1. TiFeLaBaO6 (F-43m): r2SCAN+U electrons per atom (filled shells, Fe 3d) 5.6, band centre from the valence band top (filled shells, Fe 3d) -5.53 eV, electrons per atom (filled shells, Ti 3d) 1.9, band centre from the valence band top (filled shells, Ti 3d) -3.27 eV, electrons per atom (filled shells, O 2p) 5.1, band centre from the valence band top (filled shells, O 2p) -2.27 eV